With r²SCAN+rVV10, we obtain for O3 adsorbed on fluorinated wurtzite ZnO(0001), with 5.6 bridging F per nm² (coverage 0.92 per nm², intact) (remark: the gap nearly closes, so it's sensitive to the cell and method; the slab has an unscreened polarization field; a bond of the surface opens) a shortest O_ads–Zn_surf bond distance of 2.04 angstrom and a largest O-O bond length change, adsorbed minus free molecule of 0.108 angstrom.